DFT results

1. YbCuBi [P63mc], (10-10) surface, 15.9 Å film: r2SCAN+D4 density of states within about 0.2 eV of the Fermi level 2.450 states/eV per atom
2. BaCa4Zn [P4/mmm], (110) surface, 8.1 Å film: r²SCAN (remark: doubtful) density of states within about 0.2 eV of the Fermi level 1.160 states/eV per atom
3. (001) Ag₄Al₇ surface [C2/m], 6.6 Å film: BEEF-vdW density of states within about 0.2 eV of the Fermi level 0.315 states/eV per atom
4. (100) MgSc₂Au₂ surface [P4/mbm], 15.3 Å film: MS-B86bl (remark: doubtful: the cells may differ in a second way, such as a distortion that only some of them made, so their differences needn't come from the stated change) density of states within about 0.2 eV of the Fermi level 0.711 states/eV per atom
5. Ni₂H [P3̄m1]: GGA-PBEsol density of states within about 0.2 eV of the Fermi level 1.429 states/eV per atom, mean Fermi velocity 1.752 10⁵ m/s, spin polarisation near the Fermi level -37.82 %, largest spin moment on one atom 0.149 μB
6. (0001) Ti₃W₄ surface [R3̄m], 19.0 Å film: LDA density of states within about 0.2 eV of the Fermi level 0.955 states/eV per atom
7. (112̄0) HfZrN surface [P3m1], 14.5 Å film: r2SCAN+SOC density of states within about 0.2 eV of the Fermi level 0.675 states/eV per atom
8. SnSb₃ [R3̄m]: r2SCAN+SOC density of states within about 0.2 eV of the Fermi level 0.287 states/eV per atom
9. (110) HfMoSi₄ surface [P4/mmm], 6.8 Å film: LDA density of states within about 0.2 eV of the Fermi level 0.665 states/eV per atom
10. Hf2PSe2 [R-3m], sheet, 1 layer: optB86b-vdW density of states within about 0.2 eV of the Fermi level 0.313 states/eV per atom
11. MgSc₂Sn₂ [P4/mbm]: v2-sregTM density of states within about 0.2 eV of the Fermi level 0.413 states/eV per atom
12. (101̄0) Sr₆RhGa₂ surface [P6̄2m], 22.9 Å film: HSE06 density of states within about 0.2 eV of the Fermi level 0.572 states/eV per atom
13. TiV4Pt5 [P4/mmm], (110) surface, 5.7 Å film: r2SCAN+D3(BJ) density of states within about 0.2 eV of the Fermi level 1.102 states/eV per atom, spin polarisation near the Fermi level 25.96 %, largest spin moment on one atom 2.302 μB
14. ZrTaCoSi2 [I-4m2]: HSE06 density of states within about 0.2 eV of the Fermi level 0.335 states/eV per atom, spin polarisation near the Fermi level 11.09 %, largest spin moment on one atom 1.874 μB
15. (101) Co₅Si surface [P4/mmm], 9.9 Å film: rVV10 density of states within about 0.2 eV of the Fermi level 0.959 states/eV per atom, spin polarisation near the Fermi level -53.63 %, largest spin moment on one atom 1.832 μB
16. (101) YbPb surface [P4/mmm], 5.5 Å film: HSE06 (remark: doubtful) density of states within about 0.2 eV of the Fermi level 0.492 states/eV per atom